formula & system & functional & remark & Bader charge of Co (ground state) [e] & Bader charge of Co (with the core hole, counting its charge) [e] & local spin moment of Co (ground state) [μB] & local spin moment of Co (with the core hole) [μB] \\
\hline
bare Co(0001) slab & surface Co atom (bonded to 9 Co, and to C of the adsorbate; level with the adsorbate-free surface's top heavy atom; one of 2 alike) beside the adsorbed product of the step ZnEt2 → ZnEt* + Et*, at a coverage of 1.19/nm² & r²SCAN on r²SCAN+rVV10 geometries & the product may have lower forms & 0.10 & -0.02 & 1.80 & 0.48 \\